Compound & Space group & expt. & Functional & Modulus of elasticity in shear [GPa] & Modulus of elasticity in tension [GPa] \\
\hline
GaCuTeSe & I2$_1$2$_1$2$_1$, No. 24 & - & r2SCAN+rVV10 & 29 & 77 \\
Be$_3$Co$_4$Ge & P4/mmm, No. 123 & - & r2SCAN+rVV10 & 143 & 354 \\
Fe$_8$MnHf$_3$ & P3m1, No. 156 & - & r2SCAN meta-GGA & 89 & 225 \\
GeCl & R-3m, No. 166 & - & r2SCAN meta-GGA & 9 & 22 \\
Al$_5$Mn$_2$Hf & I4/mmm, No. 139 & - & r2SCAN meta-GGA & 93 & 215 \\
Ni$_2$CaSi & P6$_3$/mmc, No. 194 & - & r2SCAN+rVV10 & 45 & 116 \\
BiNiLa$_2$ & Pnma, No. 62 & - & r2SCAN meta-GGA & 28 & 70 \\
CdCu$_2$Sm$_2$ & P4/mbm, No. 127 & - & r2SCAN+rVV10 & 19 & 53 \\
Al$_2$EuSe$_4$ & Cccm, No. 66 & - & r2SCAN meta-GGA & 22 & 55 \\
AgMg2InS4 & Pmn21 & - & r2SCAN+rVV10 & 17 & 46 \\
monoclinic double perovskite NbScSr$_2$O$_6$ & - & - & r2SCAN meta-GGA & 89 & 227 \\
Ag$_2$RbSbS$_4$ & P3$_2$21, No. 154 & - & r2SCAN meta-GGA & 14 & 38 \\
USr$_6$O$_8$ & Fm-3m, No. 225 & - & r2SCAN meta-GGA & 53 & 133 \\
Fe$_4$MnTi & P-3m1, No. 164 & - & r2SCAN meta-GGA & 56 & 145 \\
GaZn$_2$PN$_4$ & Pmn2$_1$, No. 31 & - & r2SCAN meta-GGA & 107 & 272 \\
Zr$_2$N$_2$S & P-3m1, No. 164 & - & r2SCAN+rVV10 & 87 & 224 \\
ZrAl2Ge & I4/mmm & - & r2SCAN meta-GGA & 72 & 178 \\
TaThN$_3$ & Pnma, No. 62 & - & r2SCAN meta-GGA & 141 & 358 \\
Sn$_2$AgSb$_3$ & Cc, No. 9 & - & r2SCAN meta-GGA & 18 & 48 \\
RhRu$_{63}$ & Fmm2, No. 42 & - & r2SCAN meta-GGA & 209 & 520 \\
V$_3$Sr$_5$O$_{13}$ & P6$_3$/m, No. 176 & - & r2SCAN+rVV10 & 33 & 87 \\
WCa$_{35}$N$_{12}$Te$_{18}$ & P1, No. 1 & - & r2SCAN+rVV10 & 33 & 81 \\
Y2TlPb3 & Amm2 & - & r2SCAN meta-GGA & 28 & 72 \\
Pd$_3$CaO$_4$ & Pm-3n, No. 223 & - & r2SCAN meta-GGA & 61 & 164 \\
HgLi$_2$SiO$_4$ & Pmn2$_1$, No. 31 & - & r2SCAN+rVV10 & 42 & 109 \\
InSb$_3$Te$_6$ & R-3m, No. 166 & - & r2SCAN+rVV10 & 18 & 45 \\
Co3Al2B2 & Cmmm & - & DFT (PBEsol) & 100 & 257 \\
Cr$_2$Ca$_3$Si$_3$O$_{12}$ & Ia-3d, No. 230 & shear modulus = 92 GPa (uvarovite, garnet, single crystal, 298 K) & r2SCAN+U & 96 & 239 \\
CuRuTb & Imma, No. 74 & - & r2SCAN meta-GGA & 47 & 127 \\
Mn$_6$AuP$_7$O$_{24}$ & P2$_1$/m, No. 11 & - & r2SCAN+U & 38 & 100 \\
Ti$_{15}$Cu$_8$SbO$_{40}$ & P1, No. 1 & - & r2SCAN meta-GGA & 62 & 167 \\
Sc$_3$PN & Cmcm, No. 63 & - & r2SCAN meta-GGA & 90 & 218 \\